Computed values

Compound	Symmetry	Case	Method	Remark	Result
binding of F⁻ to [MnF₄(H₂O)₂]⁻ in water to give [MnF₅(H₂O)]²⁻ and H₂O	-	-	r²SCAN-D4/SMD//B3LYP-D4 with 12 explicit outer waters	the same calculation in ωB97M-V/SMD missed its lab check; the method's mean absolute error on like measurements is 1.9 log units	log10 of the binding constant at 25 °C -0.9
oxygen vacancy in amorphous InGaZnO₄ (cooling rate 270 K/ps)	-	mean over samples	HISS + transition-state theory with r²SCAN prefactors	a learned potential made the glass; not checked against measurements	log10 of the defect's diffusivity in cm²/s (charge +2, at 100 °C) -22.3; log10 of the defect's diffusivity in cm²/s (charge +2, at 200 °C) -17.8; log10 of the defect's diffusivity in cm²/s (charge +2, at 300 °C) -14.9; log10 of the defect's diffusivity in cm²/s (charge +2, at 400 °C) -12.8
amorphous WO₃ with 4.1 × 10¹⁴ OH/cm² (model of W native oxide)	-	reaction O-H* + Ru(dmpd)2 → O-Ru(dmpd)* + Hdmpd (Ru(dmpd)2 = bis(2,4-dimethylpentadienyl)ruthenium), slab cell with a surface area of 1.46 nm²	r²SCAN+rVV10	this method missed its lab check on barriers; a lower path may exist; one patch of a glass that a learned potential made; the saddle may be that of another motion	activation barrier (from the adsorbed state) 0.38 eV; transition-state energy (relative to the separated reactants) -0.83 eV
reaction CH₃CH₂CH₂CH* → CH₃CH₂CH₂C* + H* on Ru/Si-terminated CsCl-type RuSi(110)	-	-	r²SCAN+rVV10//rev-vdW-DF2	not checked against measurements	reaction energy (each species adsorbed separately) -0.07 eV
Ga-doped m-Hf₀.₅Zr₀.₅O₂ (P21/c), 6.25 cat% Ga, with 1.56% compensating O vacancies	-	epitaxial constraint: polar phase (001), biaxial strain +2%, orientation of lowest energy for this phase, 1 SQS, Hf₁₅Zr₁₅Ga₂O₆₃	r²SCAN	not checked against measurements	energy relative to the polar Pca21 film -79.7 meV per formula unit
cleavage of the Si-N bond in SiH₂(NH₂)-NHSiH₃ (a model cluster for hydrogen-rich silicon nitride or polysilazane) by aqueous HF	-	3 extra explicit H2O, [etchant] = 1 M, associative pathway	LC-ωPBE-D3(BJ)/SMD//B3LYP-D4	this method missed its lab check; the change with temperature is unreliable; probably overstates the barrier, as another protonated group would leave first; ωB97M-V's Si-N barriers are far below those from measured etch rates	log10 of the Eyring rate per bond in s⁻¹ (80 °C, 1 mol/L of etchant) 4.0
calcium- and germanium-codoped wurtzite AlN, with 25% and 25% of cation sites occupied, respectively	-	cell and ions relaxed to zero stress, single Al₂₄Ca₁₂Ge₁₂N₄₈ SQS cell	r²SCAN+rVV10	-	mean Bader charge of Al 2.49 e; mean Bader charge of Ca 1.44 e; mean Bader charge of Ge 2.00 e; mean Bader charge of N -2.11 e
Si₀.₅Ge₀.₅(100)-(2×1) with the dangling bond of each dimer atom saturated by one H	-	reaction Ge-H* + AsH3 → Ge-AsH2* + H2, in-plane cell area 1.22 nm², pressure of the gas 10 Pa	transition-state theory on rev-vdW-DF2//r²SCAN+rVV10	this method missed its lab check on sticking probabilities; one random arrangement of the alloy; with estimated vibrations	Arrhenius activation energy of the reaction from the adsorbed state (250 °C) 1.60 eV; log10 of the rate constant of the reaction from the adsorbed state in s⁻¹ (250 °C) -3.3; log10 of the reverse rate constant in s⁻¹ (250 °C) -4.8; log10 of the reaction probability per collision (250 °C) -16.7
monoclinic hafnium(IV) oxide	-	interstitial Ta, Δμi = 0 for all elements, relative to the elemental phases	HSE	a lower state may be missing; an unsure finite-size correction; a hybrid suits this metal reservoir poorly; not checked against measurements	formation energy with Fermi level at valence band top (charge +5) -10.56 eV
rutile modification of TiO₂	-	coherent (001) epitaxy on SnO₂, film space group I4̄, axes as in ideal rutile, chosen so that a ≤ b	DFT-LDA	not checked against measurements	lattice constant a 4.724 Å; lattice constant b 4.724 Å; lattice constant c 2.865 Å; volume per formula unit 31.98 Å³
gas-phase electron-impact dissociative ionization CrO₂H₂ + e⁻ → CrO₂H⁺ (rearranged) + H + 2e⁻	-	-	r²SCAN-D4//ωB97X-D3(BJ)	not checked against measurements; the double hybrid and the other functionals disagree	thermochemical threshold energy at 0 K 10.07 eV
the gas-phase ion-pair formation e⁻ + SiH3(Me-amd) → SiH2(Me-amd)⁺ + H⁻ + e⁻	-	Me-amd: N,N'-dimethylacetamidinato	B2GP-PLYP-D3(BJ)//ωB97X-D3(BJ)	not checked against measurements	thermochemical threshold energy at 0 K 7.61 eV
W (110), bare	-	reaction [C5H14NSi]* + Mo(NMe2)4 → NMe2* + [C5H14NSi]Mo(NMe2)3* (Mo(NMe2)4 = tetrakis(dimethylamido)molybdenum) at a full inhibitor layer of (dimethylamino)trimethylsilane (bound by SiMe3(NMe2) → SiC5H14N* + ½ H2; 2.0 per nm²), in-plane cell area 1.48 nm², pressure of the gas 10 Pa	transition-state theory on rev-vdW-DF2//r²SCAN+rVV10	not checked against measurements; with estimated vibrations	log10 of the rate constant of the reaction from the adsorbed state in s⁻¹ (250 °C) -17.5
a shorted capacitor of wurtzite Al0.67Sc0.33N (0001) between Pt(111) electrodes	-	8 cation planes thick, ordered alloy with zigzag chains of the rarer cation, fcc Pt strained to fit the film, abrupt single-domain model, with Si in place of all the outermost cations at its top interface, at the top electrode	TASK on r²SCAN+rVV10 geometries	the same calculation in r2SCAN+rVV10 missed its lab check; an electrode reconstructed; includes any change in the interface's bonding	change in the electron barrier on polarization switching (pointing away from the electrode minus toward it) -0.70 eV
gaseous PtI2	-	name: platinum diiodide	ωB97M-V//ωB97X-D3(BJ)	-	Pt 5d share of the extra electron's orbital in the relaxed anion 61 %; I 5p share of the extra electron's orbital in the relaxed anion 38 %; root-mean-square radius of the extra electron's orbital in the relaxed anion 2.1 Å
amorphous Ta₂O₅ with 4.7 OH/nm²	-	reaction O-H* + Si(nPr)(OMe)3 → O-Si(nPr)(OMe)2* + MeOH (Si(nPr)(OMe)3 = trimethoxy(propyl)silane), slab cell with a surface area of 1.27 nm²	r²SCAN+rVV10	one patch of a glass that a learned potential made; the saddle may be that of another motion; the slab has a lower form	Bader charge of the reacting H atom at the transition state 0.65 e; Bader charge of the reacting Si atom at the transition state 3.21 e
silicon (111) surface, fully chlorine-terminated with one Cl per top Si atom, after adsorbing 5.2 Cl per nm²	-	A = 1.15 nm² per surface cell	HSE06//r²SCAN+rVV10	a rebuilt layer, which a real surface needn't reach; r2SCAN+rVV10 missed its lab check on level shifts	highest occupied level of the slab's upper half (relative to vacuum) -6.54 eV; lowest unoccupied level of the slab's upper half (relative to vacuum) -4.86 eV
amorphous In-Ga oxide (In:Ga = 2:1)	-	O atom (bonded to 3 In and 1 Ga; 3.30 Å from the defect) at interstitial H (charge -1; as a hydroxyl; nearest metals Ga at 2.4 Å, In at 2.6 Å, In at 2.6 Å, Ga at 2.8 Å and In at 2.9 Å)	r²SCAN	such values missed their lab check; a learned potential made the glass; metals trap two of the electrons, and in HSE06 such forms are almost never as stable as charge +1	quadrupole coupling C_Q of ¹⁷O -2.80 MHz; field-gradient asymmetry η 0.26
cubic molybdenum (Mo)	No. 229	substrate-free layer, 0.63 nm thick, parallel to the (100) plane, 4-monolayer film, J ∥ [011], 300 K	PBEsol on rescaled r²SCAN geometries	not checked against measurements; functionals differ widely on its moments	ballistic conductance per width 9.95 G₀/nm; ballistic conductance per cross-sectional area 1.23 ×10¹⁵ S/m²; ratio to the bulk's ballistic conductance per area 0.998; ratio to the bulk's conductivity (at the same constant relaxation time) 0.522
hexagonal osmium (Os)	No. 194	substitutional Si dopant	PBEsol on r²SCAN geometries	not checked against measurements	solution energy (against bulk Si) 0.39 eV
Pt + Pb system (two neutral atoms in free space)	-	lowest potential curve found, separated-atom asymptote set to zero	scalar-relativistic r²SCAN	not checked against measurements	interaction energy (1 Å apart) 387.0 eV; interaction energy (1.1 Å apart) 247.8 eV
gas-phase reaction CH3CH(OH)CH2NCH2 → CH3CH(CH2)OH + CH2N	-	-	a collision-limit estimate on r²SCAN-D4//PBE0-D3(BJ) with Lindemann falloff	not checked against measurements	log10 of an upper bound on the rate constant in s⁻¹ (300 °C, in 100 Pa of N2) -5.9
gaseous GaEt2Cl	-	name: chlorodiethylgallium	B2GP-PLYP-D3(BJ)//ωB97X-D3(BJ)	-	vertical ionization energy 9.38 eV
CH₃NC(CH₃)NCH₂(ads) → CH₃NC(CH₃)NCH(ads) + H(ads) on Al-terminated RuAl(100)	-	-	rev-vdW-DF2	not checked against measurements	reaction energy (each species adsorbed separately) 0.93 eV